Computed values

* Ca2Au3Ga4Al (space group P-4m2), neutral Ca vacancy, 30-atom cell: BEEF-vdW D(E) averaged from about 0.4 eV below to about 0.4 eV above EF 0.438 states/eV per atom
* MoCr4Pt (space group #216), neutral H interstitial defect, 24-site supercell: HSE06 hybrid DFT D(E) averaged from about 0.4 eV below to about 0.4 eV above EF 0.671 states/eV per atom
* AgHS (space group #12), F incorporated on the S sublattice, 1 in every 16 substituted: AM05 calculated widest band gap in the vicinity of the Fermi level 0.469 eV, calculated highest occupied to lowest unoccupied eigenvalue gap 0.000 eV
* Pt3Cu4 (space group C2/m), (100) surface, 15.6 Å film: DFT (PBEsol) D(E) averaged from about 0.2 eV below to about 0.2 eV above EF 0.664 states/eV per atom
* WRu2Si (space group #123), (110) face, 8.1-Å-thick slab: DFT (PBEsol) electron work function 4.76 eV
* Ag3AuS2 (space group #15), neutral Au-on-Ag antisite (6-fold site), 24-site supercell: r2SCAN meta-GGA largest host-atom relaxation distance 0.234 Å
* Pb3O4 (space group Pbam), Se substituting for O (4-fold site), 1 in 16: HSE06 hybrid DFT substitution energy 1.79 eV
* Mg2RhNiSb2 (space group #72): MACE-MPA-0 (machine-learned potential) ΔHf -0.43 eV/atom
* TiNiC (space group #189): r2SCAN meta-GGA a 5.636 Å, c lattice constant 3.161 Å
* AgAu3Sn2S4Te2 (space group #1): r2SCAN meta-GGA (remark: doubtful: it includes the strain energy of another functional's geometry) E_mix (ref. Ag2SnS2Te and Au2SnS2Te, both Cmc21) 33.34 meV atom⁻¹
* Ti4ZnGeC2 (space group #187), (11-20) face, 4.6-Å-thick slab: DFT-LDA D(E) averaged from about 0.2 eV below to about 0.2 eV above EF 0.650 states/eV per atom
* Hf2Ta2SSe7 (space group #156): MS0 D(E) averaged from about 0.4 eV below to about 0.4 eV above EF 0.342 states/eV per atom
* MnVP2O8F2 (space group #2), neutral F vacancy defect, 28-site supercell: r2SCAN meta-GGA mean radial displacement of the defect's first coordination shell (positive outward) 0.300 Å, largest host-atom relaxation distance 0.397 Å
* Ti3InS6 (space group #148), neutral Ti self-interstitial, 40-atom host supercell, chemical potentials taken from the elemental phases: rMS-RPBEl (remark: doubtful: it includes the strain energy of another functional's geometry) energy of formation -0.27 eV
* La5Cu4Zn (space group #123), (101) face, 3.5-Å-thick slab: HSE06 hybrid DFT electron work function 2.77 eV
* TiAl6 (space group #12), (100) face, 9.5-Å-thick slab: HSE06 hybrid DFT calculated VBM–CBM gap 0.00 eV